First-principles data

According to r2SCAN+SOC, the (100) In2PtSc surface [I4/mmm] (thickness t = 9.0 Å) (remark: doubtful) has an average DOS within approximately ±0.2 eV of the Fermi level of 0.497 states/eV per atom. At the r2SCAN level, neutral antisite Hf on the Sn sublattice in AuHf4N2Sn [P-6m2] (calculated in a cell of 32 atoms) shows an average DOS within approximately ±0.4 eV of the Fermi level of 0.365 states/eV per atom. According to PBEsol, a (001)-oriented film of CSiTi3 (~12 Å thick, indexed on the ordered crystal's axes, outermost Ti replaced by Ta) has an average DOS within approximately ±0.2 eV of the Fermi level of 0.642 states/eV per atom. At the r2SCAN level, a neutral Mg-on-Zn antisite (site 4 of 4) in MgCd2Zn4Te7 [R3m] (42-atom cell, from the pure elements) shows a defect formation energy of -1.01 eV. According to HSE06, a neutral missing O atom in OSn2Ti6 [Fm-3m] (36-atom supercell, referenced to the pure elements) (remark: doubtful: it includes the strain energy of another functional's geometry) has a defect formation energy of 4.32 eV. At the HSE06 level, a (110)-oriented film of Ir2Ti3W (approx. thickness: 9 Å, orientation: {110} (parent cubic basis)) shows a calculated energy gap of 0.00 eV. According to HSE12s+SOC, the (010) CCoLa surface [P2_1/c] (thickness t = 6.2 Å) has a calculated smallest valence-to-conduction band gap at the same k-point of 0.425 eV. According to HSE06, BaSn2Te3 [P-1] has a calculated smallest valence-to-conduction band gap at the same k-point of 1.075 eV and a reciprocal of the direction-averaged inverse hole effective mass of 0.163 m₀. According to HSE06, the (101) Br4CoCu2 surface [I-42m] (thickness t = 4.9 Å) has a calculated energy gap of 2.95 eV. At the LDA level, a neutral missing O atom (site 1 of 3) in O6PbSnSr2 [P2_1/c] (calculated in a cell of 40 atoms) shows a calculated largest spacing between adjacent energy levels near the Fermi level of 0.892 eV and a calculated ε(lowest unoccupied) − ε(highest occupied) of 0.892 eV. According to r2SCAN, an Au-on-Pt substitution in Pt2Si3 [P6_3/mmc] (on 1 of 16 sublattice sites) has a lattice constant a of 3.923 angstrom, a c lattice constant of 12.01 angstrom, an average bond length at the dopant site (8 nearest neighbors) of 2.611 angstrom and a change in average atomic volume of 0.664 %. According to r2SCAN+D3(BJ), CaCl2O4 [Ccce] has an effective mass of electrons of 0.75 m₀. At the r2SCAN-L level, Cl6RbRu [R-3m] shows a highest spin moment of any atom of 1.897 Bohr magnetons. According to PBEsol, CdNb2O6 [C2/m] has an average high-frequency dielectric constant of 4.857 and a long-wavelength index of refraction (isotropic average) of 2.204. At the r2SCAN+D3(BJ)-ATM level, Ti substituting for Zr in Hf2ZrRhAu2Al3 [Amm2] (1 in 4) shows a substitution energy E_sub of 0.66 eV. At the HSE06 level, a neutral missing Hf atom (13-fold site) in Hf6In2Pd [P-62m] (calculated in a cell of 27 atoms) shows an average DOS within approximately ±0.4 eV of the Fermi level of 0.588 states/eV per atom.